First-principles data

| Crystal | System | Functional | Remark | Result |
|---|---|---|---|---|
| an O vacancy with added 2 H near the interface of amorphous HfO2 on amorphous In3GaZn2O8 | 0.5 Å into the amorphous In3GaZn2O8 from interface 2 | HSE | one site in one model; one charge is only metastable; the glass itself may hold the carrier; this method missed its lab check | transition level above valence band of amorphous In3GaZn2O8 (+2/0) 3.11 eV |
| an O vacancy near the interface of amorphous Al2O3 on amorphous In3GaZn2O8 | 1.4 Å into the amorphous Al2O3 from interface 2, at a site bonded to 3 Al | HSE | one site in one model; one charge is only metastable; a nearby site is lower; a lower state of another sort isn't counted; includes a wider rearrangement of the stack; a lower structure may be missing; this method missed its lab check | transition level above valence band of amorphous In3GaZn2O8 (+2/0) 2.89 eV; transition level below conduction band of amorphous In3GaZn2O8 (+2/0) -0.63 eV; transition level above valence band of amorphous Al2O3 (+2/0) 3.33 eV; transition level below conduction band of amorphous Al2O3 (+2/0) 2.10 eV |